{"formula": "monoclinic MnGeCl4", "sg": "C2/m", "case": "2D sheet, 1-layer", "xc": "LDA", "remark": "doubtful: it includes the strain energy of another functional's geometry", "formation energy [eV per atom]": -0.94}
{"formula": "Co2Ni3", "sg": "I4/mmm", "xc": "PBEsol", "formation energy [eV per atom]": -0.01}
{"formula": "AuSnSb", "sg": "P213", "xc": "PBEsol", "formation energy [eV per atom]": -0.15}
{"formula": "monoclinic TlInCl6 (thallium indium chloride)", "sg": "C2", "xc": "r2SCAN", "remark": "doubtful: it includes the strain energy of another functional's geometry", "formation energy [eV per atom]": -1.14}
{"formula": "PtRhNiAl3", "sg": "I4/mmm", "xc": "SevenNet-0 (machine-learned potential)", "formation energy [eV per atom]": -0.90}
{"formula": "monoclinic Y4Zr2As5P", "sg": "Cm", "xc": "BEEF-vdW", "remark": "doubtful: it includes the strain energy of another functional's geometry", "formation energy [eV per atom]": -1.40}
{"formula": "α-RhBi2", "xc": "r2SCAN", "formation energy [eV per atom]": -0.22}
{"formula": "CaAsSe3", "sg": "P1", "xc": "HSE06", "formation energy [eV per atom]": -0.85}
{"formula": "hexagonal Sc4ZnN3 (scandium zinc nitride)", "sg": "P63/mmc", "xc": "r²SCAN+rVV10", "remark": "doubtful: it includes the strain energy of another functional's geometry", "formation energy [eV per atom]": -1.74}
{"formula": "marcasite-type cobalt diselenide", "xc": "r2SCAN", "formation energy [eV per atom]": -0.27, "lab value": "CoSe2 (phase not stated): formation enthalpy = -118.4 kJ/mol (298.15 K, direct synthesis calorimetry)"}
{"formula": "BaSr2Mg2In2", "sg": "R-3m", "xc": "r²SCAN+SOC", "remark": "doubtful: it includes the strain energy of another functional's geometry", "formation energy [eV per atom]": -0.36}
{"formula": "trigonal Ca2MgHf9N3 (calcium magnesium hafnium nitride)", "sg": "P-3m1", "xc": "SevenNet-0 (machine-learned potential)", "formation energy [eV per atom]": -0.68}
{"formula": "K5Na3O4", "sg": "Imm2", "xc": "SevenNet-0+D3(BJ) (machine-learned potential)", "formation energy [eV per atom]": -1.17}
{"formula": "triclinic Cu4Si2Te3Se3", "sg": "P1", "xc": "PBEsol", "formation energy [eV per atom]": -0.15}
{"formula": "rhombohedral intermetallic TiTa2NbMo4", "sg": "R-3m", "xc": "LDA", "remark": "doubtful: it includes the strain energy of another functional's geometry", "formation energy [eV per atom]": -0.14}
{"formula": "HfSHBr", "sg": "R3m", "xc": "MS1", "remark": "doubtful: it includes the strain energy of another functional's geometry", "formation energy [eV per atom]": -1.25}